Computed values

formula, space group, case, theory, remark, result
rhombohedral zirconium titanium nitride Zr2Ti2N3, R-3m, -, DFT (r2SCAN), -, E_f -1.70 eV/atom
monoclinic Ni4Si3B, Pm, -, DFT (r2SCAN), -, magnetization M 0.00 Bohr magnetons per atom
TaW3N6, P-31m, -, DFT (r2SCAN), -, magnetization M 0.00 Bohr magnetons per atom
tetragonal CoAl5 intermetallic, I4/mcm, -, DFT (r2SCAN), -, G-modulus 57 GPa; Young's modulus 145 GPa
triclinic cesium hafnium tantalum nitride CsHf4Ta2N9, P-1, (0 0 1) face, DFT (r2SCAN), may be polar, surface energy 0.70 J/m2
Ba4Lu2ScHO7I2, I4mm, -, DFT (r2SCAN), -, G-modulus 27 GPa; Young's modulus 65 GPa
trigonal trirubidium heptaphosphide (Rb3P7), P-3, -, "a learned potential, on slabs that it relaxed and DFT didn't", -, "⟨γ⟩_Wulff (MLIP-relaxed slabs, not DFT-relaxed) 0.22 J/m2; area fraction of the dominant facet family in the Wulff shape (MLIP-relaxed slabs, no DFT relaxation) 34 %; equilibrium crystal shape (ECS) flatness (slabs relaxed by ML potential, not DFT) 1.08; elongation of the Wulff construction from slabs optimized with a machine learning interatomic potential but not with DFT 1; sphericity Ψ of the Wulff construction from slabs optimized with a machine-learned interatomic potential and not with DFT 0.95"
MgCd2ZnS4, Pc, -, DFT (r2SCAN), -, volumetric mass density 3.98 g/cm3; signed distance to the hull of all other phases (positive above) 10 meV per atom; cohesion energy 3.19 eV/atom
hexagonal VRu3Ir2 intermetallic, P-62m, -, DFT (r2SCAN), -, E_f -0.24 eV/atom
hexagonal cesium tantalum tungsten sulfide CsTa2WS6, P63/mcm, -, DFT (r2SCAN), -, volume per atom 25.5 Å³/atom
hexagonal barium hafnium tantalum oxide Ba2HfTaO6, P63/mmc, -, DFT (r2SCAN), -, E_f -3.37 eV/atom
CoRuAlSi, P4/nmm, "(100) surface, sites: 1", "RPA, on RPBE's structures", -, RPA adsorption energy of H -0.49 eV
monoclinic TiFe40Zn7 intermetallic, Cm, -, DFT (r2SCAN), -, E_f -0.01 eV/atom
2H-TaNaS2, -, -, DFT (r2SCAN), -, E_f -1.17 eV/atom
rhombohedral Sc4KO2N3, R-3m, (0001) face, r2SCAN+rVV10, -, work function φ 2.03 eV
TaSi2P4, P63/mmc, -, DFT (r2SCAN), -, volume per atom 19.9 Å³/atom
VGe2, P6222, -, r2SCAN+rVV10, -, E_f -0.17 eV/atom
trigonal Ti4Sb2S11, P3, -, hybrid DFT (HSE06), -, calculated smallest valence-to-conduction band separation at the same k-point 0.21 eV; calculated Eg^SOC 0.21 eV
tetragonal Ga2Li2SiTe2S4, I-42d, -, "derived from HSE06, and from the study of doping limits (r2SCAN, against HSE06's band edges)", -, separation of the n-type and p-type Fermi-level pinning energies 0.91 eV
orthorhombic Ca2LaMg2Ge2O12As, Ibca, -, hybrid DFT (HSE06), -, calculated smallest valence-to-conduction band separation at the same k-point 4.98 eV
orthorhombic molybdenum nickel zinc boride MoNi20Zn2B6, Imm2, -, DFT (r2SCAN), the magnetic order is undecided, maximum local magnetic moment 0.30 Bohr magnetons; saturation magnetisation μ_0M_s 0.04 T; abs(P(EF)) 4 %; FM stabilisation energy against the most favourable competing order 0.0 meV per magnetic atom
hexagonal Y2Co3Ga intermetallic, P63/mmc, -, DFT (r2SCAN), -, E_f -0.27 eV/atom
cubic La27As26I, Pm-3m, (1 1 1) face, r2SCAN+rVV10, perhaps lowered by a distortion, surface energy 0.84 J/m2
FeB-type TiSi, Pnma, interstitial O, DFT (r2SCAN), -, binding energy of an extra oxygen atom to the host lattice 1.42 eV; relaxation volume Ω_rel of an interstitial oxygen atom 10.3 Å³; net spin moment change of the simulation cell after inserting one oxygen atom 0.00 Bohr magnetons
Ta2WAu, P4/mmm, -, DFT (r2SCAN), -, calculated VBM–CBM gap 0.00 eV
triclinic indium gallium rhodium oxide In2Ga13RhO24, P-1, (1 1 0) face, DFT (r2SCAN), -, surface energy 0.67 J/m2
trigonal thallium scandium nitride Tl2Sc4N3, P-3m1, -, DFT (r2SCAN), -, volumetric mass density 7.50 g/cm3; signed distance to the hull of all other phases (positive above) 73 meV per atom; cohesion energy 5.32 eV/atom; D(EF) 0.39 per eV per atom
chalcopyrite SnMnAs2, -, -, DFT (r2SCAN), -, E_f -0.23 eV/atom
AcRh2Si2, I4/mmm, -, DFT (r2SCAN), -, volumetric mass density 8.58 g/cm3; signed distance to the hull of all other phases (positive above) 30 meV per atom; cohesion energy 5.79 eV/atom; D(EF) 0.47 per eV per atom
monoclinic indium aluminum arsenide In4AlAs5, C2, -, hybrid DFT (HSE06), -, E_f -0.39 eV/atom
orthorhombic Hf8SrC2N8, Cmcm, -, DFT (r2SCAN), -, magnetization M 0.00 Bohr magnetons per atom
orthorhombic Al7As3P2S3, Pmc21, -, r2SCAN+rVV10, -, volume per atom 22.0 Å³/atom